Simulation summary

Li2Ba2Se3 (Pnma), no spin by DFT (r2SCAN) → ΔE_f -1.92 eV per atom
bismuth rhodium iridium oxide (BiRh2IrO6) (Cmmm) by DFT (r2SCAN) → ΔE_f -0.96 eV per atom
copper zirconium ruthenium oxide (Cu2ZrRuO6) (P1) by DFT (r2SCAN) → ΔE_f -1.64 eV per atom
copper manganese iron oxide (Cu2MnFeO4) (P-1) by r2SCAN+U → ΔE_f -1.38 eV per atom
BiGeNbSe6 (P1) by r2SCAN+rVV10 → ΔE_f -0.45 eV per atom
mercury beryllium oxide (HgBeO2) (P1) by r2SCAN+rVV10 → ΔE_f -1.60 eV per atom
RbNaLaTaO5 (P4/nmm) by r2SCANh → ΔE_f -3.01 eV per atom
ZnNiCoScO5 (P3m1) by r2SCAN+U → ΔE_f -1.96 eV per atom
magnesium hafnium arsenide (Mg2HfAs) (P4/nmm) by r2SCAN+rVV10 → ΔE_f -0.40 eV per atom
germanium disulphide (GeS2) (I-42d) by hybrid DFT (HSE06) → ΔE_f -0.40 eV per atom; vs expt.: GeS2 (phase not stated): formation enthalpy -125.4 kJ/mol (298 K)
indium titanium oxide (InTiO3) (P-1) by r2SCAN+U → ΔE_f -2.51 eV per atom
silver zinc iodide (Ag2ZnI4) (I-4) by DFT (r2SCAN) → ΔE_f -0.48 eV per atom